Crystal; Case; Functional; Centre-to-ligand Mg–Si distance [Å]; ∠Si–Mg–Si [degrees]
gaseous Mg(SiMe3)2⁺; doublet, cation of: bis(trimethylsilyl)magnesium; ωB97X-D3(BJ); 2.705; 180